Ti2CuPd5 [I4/mmm], -3.6% biaxial strain in the (001) plane, other dimensions held / HSEsol / net moment: 0.15 μB/atom